{"formula": "LaPdGeN(100) slab", "sg": "P4/nmm, #129", "case": "d_slab = 5.9 Å", "xc": "r2SCAN", "density of states within about 0.2 eV of the Fermi energy [states/eV per atom]": 0.426}
{"formula": "CaRhSn2(001) slab", "sg": "Cmcm, #63", "case": "d_slab = 3.7 Å", "xc": "HSE06", "density of states within about 0.2 eV of the Fermi energy [states/eV per atom]": 0.904}
{"formula": "CaY4Rh5", "sg": "P4/mmm, #123", "xc": "LDA (VWN)", "density of states within about 0.2 eV of the Fermi energy [states/eV per atom]": 0.466}
{"formula": "Mg2Sc3Cu(110) slab", "sg": "P4/mmm, #123", "case": "d_slab = 6.9 Å", "xc": "PBEsol", "remark": "doubtful", "density of states within about 0.2 eV of the Fermi energy [states/eV per atom]": 1.289}
{"formula": "CePd2Si2(100) slab", "sg": "I4/mmm, #139", "case": "d_slab = 6.2 Å", "xc": "PBEsol", "remark": "doubtful", "density of states within about 0.2 eV of the Fermi energy [states/eV per atom]": 1.979}
{"formula": "Ba2MgAu(11-20) slab", "sg": "R3m, #160", "case": "d_slab = 19.0 Å", "xc": "SCAN+rVV10", "density of states within about 0.2 eV of the Fermi energy [states/eV per atom]": 0.894}
{"formula": "IrNiSi", "sg": "F-43m", "case": "(110) surface, 15.4 Å film", "xc": "PBEsol", "density of states within about 0.2 eV of the Fermi energy [states/eV per atom]": 0.543}
{"formula": "Zr2TiRuN4(010) slab", "sg": "P2_1/m, #11", "case": "d_slab = 8.0 Å", "xc": "r2SCAN", "density of states within about 0.2 eV of the Fermi energy [states/eV per atom]": 0.323}
{"formula": "LaScNi2Sn2(10-10) slab", "sg": "P-3m1, #164", "case": "d_slab = 11.5 Å", "xc": "HSE06", "density of states within about 0.2 eV of the Fermi energy [states/eV per atom]": 0.545}
{"formula": "BaRu2BP", "sg": "I4mm, #107", "xc": "TM", "density of states within about 0.2 eV of the Fermi energy [states/eV per atom]": 0.240}
{"formula": "Pd5Ni", "sg": "P4/mmm, #123", "xc": "PBEsol+SOC", "density of states within about 0.2 eV of the Fermi energy [states/eV per atom]": 1.772, "largest single-site spin moment (m_max) [μB]": 0.880, "largest orbital moment magnitude on any atom [μB]": 0.081}
{"formula": "LaY5Al4", "sg": "P4/mmm, #123", "xc": "PBEsol", "density of states within about 0.2 eV of the Fermi energy [states/eV per atom]": 0.628}